Rb2PbO2 (P212121, orthorhombic) by DFT (PBEsol) -> hole mass (harmonic mean over directions) 2.890 m_e, shear modulus (Hill average) 12.36 GPa, Young's modulus (Hill average) 30.61 GPa, Poisson's ratio (Hill average) 0.238, longitudinal speed of sound in a polycrystal 2.546 km/s
Ge2HfTiO6 (Amm2, orthorhombic) by LDA+U -> hole mass (harmonic mean over directions) 0.696 m_e
hexagonal La2O3 by DFT (PBEsol) (remark: doubtful) -> hole mass (harmonic mean over directions) 1.619 m_e
Sc4InBAs6 (P3m1, trigonal) by DFT (PBEsol) -> hole mass (harmonic mean over directions) 0.394 m_e
ScSn2TaO6 (Amm2, orthorhombic) by DFT (PBE) -> hole mass (harmonic mean over directions) 0.583 m_e
Hf2SnSiO8 (Cmm2, orthorhombic) by PW91 -> hole mass (harmonic mean over directions) 2.047 m_e
Ba2SrTi3O9 (P4mm), -1.6% biaxial strain in the (001) plane by revPBE -> hole mass (harmonic mean over directions) 1.512 m_e, energy relative to the unstrained cell 4.621 meV/atom, mean in-plane stress, positive in tension -3.278 GPa
ScAlN2 (Cm), on the lattice of ScGaN2 by RPBE (remark: doubtful) -> hole mass (harmonic mean over directions) 5.046 m_e